Calculated properties

We ran PET-OMAD-S+D3(BJ) (machine-learned potential) on ZrSe2Br2 (C2/m) and found that its E_form is -1.27 eV/atom.

We ran PBEsol+D3 on MgAl2Te4 (R-3m) and found that its lowest zone-center optical phonon frequency (negative if imaginary) is 23.76 1/cm.